First-principles data

HSE06 gives Ag_Pt (site 2 of 3) in monoclinic SrPt3 (space group C2/m) (site fraction 1/27) a DOS within ~0.4 eV of E_F of 0.438 states/eV per atom.
PBEsol predicts that neutral Va_Bi (site 1 of 2) in tetragonal Sr8PtBi5 (space group I-4) (supercell size: 28 atoms) has a DOS within ~0.4 eV of E_F of 0.264 states/eV per atom.
LDA predicts that tetragonal V3Mo2Al (space group P4/mmm) has a DOS within ~0.4 eV of E_F of 0.913 states/eV per atom.
rVV10 predicts that Al_Ga (site 3 of 3) in hexagonal InGa3Te4 (space group P63mc) (site fraction 1/18) (remark: doubtful: the average over energy may be far from the value at the Fermi level itself, and can even change the other way) has a DOS within ~0.4 eV of E_F of 0.052 states/eV per atom.